DFT results

Compound, Symmetry, Case, Method, Remark, Result
In₂GaTe₂Se, No. 5, -, BEEF-vdW, -, density of states within about 0.4 eV of the Fermi level 0.427 states/eV per atom
Cr-Ni-Cu compound CrNi₁₄Cu, No. 123, "neutral interstitial N atom, calculated in a cell of 32 atoms", PBEsol, -, density of states within about 0.4 eV of the Fermi level 1.464 states/eV per atom; spin polarisation near the Fermi level -32.98 %; net spin moment of the cell 11.22 μB; largest spin moment on one atom 0.738 μB
Nb2WSi6, C222, "neutral Nb vacancy, 36-atom cell", PBEsol, -, density of states within about 0.4 eV of the Fermi level 0.299 states/eV per atom
In-Al compound InAl₅, No. 123, "Zn dopant on an Al site (site 1 of 3), 1 in every 20 substituted", PBEsol, "doubtful: the k-mesh, or the interpolation on it, may be too coarse", density of states within about 0.4 eV of the Fermi level 0.385 states/eV per atom